Calculated properties

* CaH2CdO2Cl2 (P3m1), neutral H vacancy (site 2 of 2), 32-atom cell, from the pure elements: DFT (PBEsol) defect formation energy 3.22 eV
* Ag2ScY3 (P4/mmm), (110) face, 10.1 Å thick: DFT-LDA (remark: doubtful: it includes the strain energy of another functional's geometry) surface energy 1.23 J/m^2